{"formula": "N diffusing inward at the Al-terminated γ-TiAl(110) surface", "case": "indices of the four-atom cell, 1.5 N atoms/nm², from its most stable site up to 2.15 Å deep to that 2.15 to 5 Å deep", "xc": "BEEF-vdW + harmonic transition-state theory on rescaled rev-vdW-DF2 geometries and vibrations", "remark": "not checked against measurements", "log₁₀ rate constant (s⁻¹) at 200 °C": -11.7, "log₁₀ rate constant (s⁻¹) at 300 °C": -7.3, "log₁₀ rate constant (s⁻¹) at 400 °C": -4.3}
{"formula": "C diffusion in the fcc Ir matrix, away from grain boundaries", "xc": "r2SCAN", "remark": "this method missed its lab check", "energy of substitutional C above the most favourable C configuration there [eV]": 0.56, "E(C_i) − E(most stable C state there) [eV]": 0.00}